Simulation summary

trigonal SnY2I2 (space group P-3m1) by r2SCAN+rVV10 → I 5p orbital occupancy per atom 5.3, centroid of the occupied I 5p PDOS (E_VBM = 0) -3.97 eV
cubic Rh4Tm3Ge13 (space group Pm-3n) by r2SCAN meta-GGA → orbital-resolved DOS at E_F for Tm 5d (eV⁻¹ per Tm atom) 0.26, orbital-resolved DOS at E_F for Rh 4d (eV⁻¹ per Rh atom) 0.19, orbital-resolved DOS at E_F for Ge 4s (eV⁻¹ per Ge atom) 0.038, orbital-resolved DOS at E_F for Ge 4p (eV⁻¹ per Ge atom) 0.24